formula  symmetry  method  remark  result
CuRuTi₂  #99  PET-OMat-S (machine-learned potential)  -  elastic constant C44 78.75 GPa; Poisson's ratio (Hill average) 0.323; longitudinal speed of sound in a polycrystal 5.611 km/s; transverse speed of sound in a polycrystal 2.869 km/s; elastic Debye temperature 391.4 K
Pd3Sb  I-4  DFT-PBEsol  doubtful: it includes the strain energy of another functional's geometry  formation energy -0.30 eV/atom